Computed values

The (110) surface of Sr3CaZn2 [P4/mmm] (8.2 Å film) was studied in hybrid DFT (HSE06), where its theoretical VBM–CBM gap equals 0.0 eV. Within hybrid DFT (HSE06), Hf6Co4Cu5Au [Amm2] (remark: doubtful: it includes the strain energy of another functional's geometry) is found to have a mixing enthalpy with respect to P-62m Hf3Co2Au3 and P-62m Hf3Co2Cu3 of -7.537 meV atom⁻¹. Within DFT (r2SCAN), TiNi2Pd [P4/mmm] is found to have a density of 8.954 g/cm^3, a ⟨dNN⟩ of 2.605 Å, a mean bond length at the Pd site for 12-fold coordination of 2.612 Å and a mean bond length at the Ni site for 12-fold coordination of 2.612 Å. A (100) film of ScNiSn (about 10 Å thick, with In for the outermost Sn) was studied in DFT (r2SCAN), where its vacuum work function equals 4.2 eV.